At the PBE+U level, EuEr2S4 [Pnma] shows a formation energy of -2.41 eV per atom. According to r²SCAN+D3(BJ), a two-dimensional crystal of Bi2Sb2Te3Se3 (both in-plane lattice constants changed by -0.8%) has an ionization energy of 5.43 eV. According to HSE06, TaVO5 [Pm] (at 1.5 GPa) has a calculated band gap of 2.19 eV. According to PET-MAD-S 1.6 (machine-learned potential), ordered Ba0.5Sr0.5O [R-3m] (applied [0001]–[11-20] shear of +0.75%) (remark: without LO-TO splitting) has a highest zone-center phonon of 417 cm⁻¹. At the GGA-PBEsol level, Cs3Sr [Pm-3m] shows a density of states within about 0.2 eV of the Fermi level of 1.317 states/eV per atom, a mean Fermi velocity of 3.061 10⁵ m/s, a shear modulus (Hill average) of 1.47 GPa, a Young's modulus (Hill average) of 3.81 GPa, an elastic constant C11 of 3.74 GPa and an elastic constant C12 of 2.74 GPa. According to SevenNet-0 (machine-learned potential), KLaZr2O6 [Pmm2] has a shear modulus (Hill average) of 58.22 GPa and a Young's modulus (Hill average) of 151.5 GPa. According to GGA-PBEsol, AgIn [P-6m2] (+1.5% biaxial strain in the (0001) plane) (remark: doubtful) has an energy relative to the unstrained cell of 3.323 meV/atom. According to MACE-MPA-0 (machine-learned potential), AgCuAl2 [Pmm2] (+4.5% uniaxial deformation along [001]) has an energy relative to the unstrained cell of 6.362 meV/atom and a uniaxial stress, positive in tension of 2.575 GPa.